First-principles data

crystal  symmetry  functional  θ$_{D}$ from elastic constants [K]
AgAu  P-6m2, #187  PBEsol  198.5
CuAl2AsS2  I-4m2  PBEsol  388.9
Nb$_{2}$VC$_{2}$  Immm, #71  PBEsol  622.9
AgCu$_{3}$Ta$_{6}$  Amm2, #38  PBEsol  293.6
Mg$_{3}$LiRbO$_{4}$  Cm, #8  HISS  558.3
LiSbSe$_{2}$  R-3m, #166  PBEsol  261.7
BeMgSe$_{2}$  Cm, #8  PBEsol  318.3
La$_{3}$As$_{2}$Se  Immm, #71  PBEsol  279.9